Crystal & System & Functional & Remark & Result \\
\hline
InP & substitutional Na impurity at the In site, charge -2, atom: P with 3 In at 2.50 Å and 1 Na at 2.62 Å, 2.6 Å from the defect & HSE06 ΔSCF on r2SCAN geometries & such values missed their lab check, which had only other elements; one k-point can split like atoms by about 0.3 eV & core-level P 2p binding-energy shift (relative to the perfect crystal) -1.21 eV \\
GaN & substitutional P impurity at the N site adjacent to a Ga vacancy, charge -3, atom: P with 3 Ga at 2.23 to 2.24 Å, part of the defect & HSE06 ΔSCF on r2SCAN geometries & such values missed their lab check, which had only other elements & core-level P 2p binding-energy shift (relative to P on Ga's site at charge +2) -7.98 eV \\
2H-MoS$_2$ & substitutional P impurity at the S site adjacent to a Mo vacancy, 2H polytype, at the measured lattice, charge -3, atom: P with 3 S at 2.08 to 2.60 Å and 2 Mo at 2.47 Å, part of the defect & PBEsol ΔSCF on r2SCAN geometries & such values missed their lab check, which had only other elements; an unsure alignment & core-level P 2p binding-energy shift (relative to P on S's site at charge -1) 0.56 eV \\
In-terminated InP(001)/Al$_2$O$_3$ heterostructure & P atom (bonded to 4 In at 2.60 to 2.69 Å; 2.6 Å from the defect's centre; 1.6 Å into the InP from the interface) at an In dangling bond (backed by two P and one O) (charge +1; 0.6 Å into the InP from the interface) in a stack & r2SCAN ΔSCF on HSE06 geometries & atoms' shifts narrowly missed their lab check; one small model of the interface; the defect has rebonded away from its first site & core-level P 2p binding-energy shift (relative to the mean line inside the InP without the defect) 0.58 eV \\